SiH3(NMe2) adsorbed on bare cubic TaN(100), distorted, coverage 0.65 per nm², intact
functional: rev-vdW-DF2
remark: the thin slab distorts; the surface is metastable, as it has a lower form
shortest adsorbate–surface Si–N distance: 1.76 Å

SiH₂Cl₂/TiN(100) adsorption system with a bare substrate, molecularly adsorbed at 0.86 per nm²
functional: rev-vdW-DF2
remark: at best metastable, as a reacted form is lower in r2SCAN+rVV10
shortest adsorbate–surface Si–N distance: 1.75 Å